First-principles data

## bixbyite In$_{2}$O$_{3}$, Ga$_\text{In}$-N$_\text{O}$ complex, charge +2, spin 1/2, on the In site with 6 O at a mean 2.19 Å, about C1 symmetry, nucleus: In with 6 O at 2.10 to 2.26 Å, 3.15 Å from the atom with the most spin
HSE results
remark: the isotropic part lacks core polarization
¹¹⁵In hyperfine A-tensor eigenvalue with the smallest absolute value: 42.7 MHz
intermediate-magnitude principal value of the ¹¹⁵In hyperfine tensor: 43.0 MHz
¹¹⁵In hyperfine A-tensor eigenvalue with the largest absolute value: 57.9 MHz